Crystal	Symmetry	Case	Theory	Result
MoReSe4	-	sheet, +0.75% biaxial strain in its plane	DFT (PBEsol)	density of electronic states g(E) within roughly 0.2 eV on either side of the Fermi level 0.447 states/eV per atom; ΔE vs. the undeformed cell 1.237 meV atom⁻¹; average in-plane stress (tensile positive) 0.829 N/m
hexagonal HfMoN2	P-6m2, #187	uniaxial strain ε = +0.8% along [1-100]	DFT (r2SCAN)	density of electronic states g(E) within roughly 0.2 eV on either side of the Fermi level 0.405 states/eV per atom